Calculated properties

Crystal & Symmetry & System & Method & Calculated electronic band gap [eV] \\
\hline
Hf2 Ir1 Si2 & P4/mbm & - & DFT-PBEsol & 0.00 \\
Pd2 Se3 Sn1 (0001) & P-3m1 & 5.0 Å thick film & hybrid DFT (HSE06) & 0.00 \\
In1 Mg1 N2 Ti4 (11-20) & P-6m2 & 4.6 Å thick film & r2SCAN+D3(BJ)-ATM & 0.00 \\
Cu1 Ti4 Zn1 (110) & P4/mmm & 6.2 Å thick film & hybrid DFT (HSE06) & 0.00 \\
N1 P3 Sc4 & Pm-3m & - & hybrid DFT (HSE06) & 0.00 \\
In1 S2 Sb1 Se1 & P21/m & nanosheet, 1-layer & HSEsol & 2.21 \\
IrF3 & R-3c & (11-20) surface, 9.9 Å film & HISS+SOC & 3.30 \\
La3 Y2 & - & (10-11) thin film, ≈9-Å-thick layer, film plane {733} in the underlying cubic frame, outermost Y exchanged for Lu & HISS & 0.00 \\